Cl6 Cs1 In1 Pb1 (P312), under uniaxial strain of -2.4% in the [11-20] direction / HSE06 / theoretical band gap 4.57 eV
Ag1 Al1 Sn2 Sr1 (I-4m2) / HSE06 (remark: doubtful: it includes the strain energy of another functional's geometry) / energy of formation -0.31 eV per atom
Cu2 Nb6 Ni1 Pt3 (C2/m) / r2SCAN / density of states within about 0.4 eV of the Fermi level 0.656 states/eV per atom / highest zone-centre vibration of the computed cell 262.5 cm⁻¹ / energy of mixing from Nb2PtNi and Nb2PtCu in the P4/mmm structure -1.941 meV/atom
Mg1 Sr5 (P-62m) / HSE06 (remark: doubtful: the average over energy may be far from the value at the Fermi level itself, and can even change the other way) / density of states within about 0.2 eV of the Fermi level 0.766 states/eV per atom
SiCl3 (R-3), at 6 GPa / optPBE-vdW (remark: without LO-TO splitting) / top optical phonon 634 cm⁻¹
ordered Ba0.5Sr0.5Pb2Te3 (C2/m), under uniaxial strain of -3.6% in the [010] direction, other dimensions fixed / PET-OMAD-S (machine-learned potential) / energy relative to the unstrained cell 9.313 meV/atom / uniaxial stress, positive in tension -2.442 GPa
Cd2PtAg (P4/mmm) / HSE06 (remark: doubtful) / mean Fermi velocity 11.93 10⁵ m/s
In1 N6 Sc2 Y3 (P3m1) / PBEsol / volume 12.9 Å³ per atom